Calculated properties

| Compound | Symmetry | Functional | Remark | Effective mass of electrons [m0] |
|---|---|---|---|---|
| tetragonal Ga6P3As2Sb | P-4m2 | PBEsol | - | 0.06 |
| rhombohedral ZrSi5C6 | R3 | GFN1-xTB (tight binding) | - | 4.02 |
| trigonal CaAl2SiGeO8 | P3 | SCAN+rVV10 | - | 0.47 |
| monoclinic lithium metathiogermanate (Li2GeS3) | Cc | PBEsol | doubtful | 1.15 |
| monoclinic Na4HClBr2 | P2/m | LDA | doubtful | 0.57 |
| hexagonal KIBr2 | P63/mmc | HISS | - | 0.65 |
| BeZnS2 | P-4m2 | LDA | - | 0.38 |
| monoclinic ordered Zn0.5Cd0.5Se0.25S0.5Te0.25 | Cm | r2SCAN | - | 0.15 |
| monoclinic zinc tantalate (ZnTa2O6) | C2/m | MS-B86bl | - | 0.91 |
| monoclinic Rb2BiSbO4 | C2 | r2SCAN | - | 0.89 |
| BaSrSbI | R3m | optB88-vdW | doubtful | 0.41 |
| rhombohedral NaLi4NBr2 | R-3m | HSE06 | - | 0.34 |
| tetragonal MgAg2SiS4 | I-4 | LDA | - | 0.22 |
| rhombohedral RbBiTe2 | R-3m | vdW-DF2 | - | 0.14 |
| monoclinic Sr4AsSbBr2 | P2/m | HSE06 | - | 0.27 |
| tetragonal BeCdZn2Te4 | P-4m2 | mBJ | - | 0.18 |